Compound  Case  Functional  Remark  Arrhenius activation energy for reaction from the adsorbed state (250 °C) [eV]  Decadic logarithm of the rate coefficient in s⁻¹ for reaction out of the adsorbed state at 250 °C  Base-10 logarithm of the reverse rate coefficient in s⁻¹ at 250 °C  log10 of the one-way (forward) rate per site in s⁻¹ at 250 °C, with no reverse reaction
(101) surface of α-cristobalite SiO2 with 4.9 single Si-OH groups per nm²  reaction O-H* + RuO4 → O-RuO3(OH)*, 1.63 nm² cell, gas at 10 Pa  transition-state theory on rev-vdW-DF2//r2SCAN+rVV10  this method missed its lab check on sticking probabilities  1.12  1.0  11.3  -7.8